Calculated properties

formula & symmetry & system & theory & ionization potential [eV] \\
\hline
radium strontium cadmium antimonide (RaSrCdSb$_2$) & Cmc2$_1$ & (110) slab, film 9.4 angstroms in thickness & SCAN+rVV10 & 3.13 \\